Calculated properties

Sn2ScBiSb2Te8, sheet | optB88-vdW | alloy formation energy referenced to the corresponding SnBiSbTe4 and SnScSbTe4 sheets: 3.018 meV per atom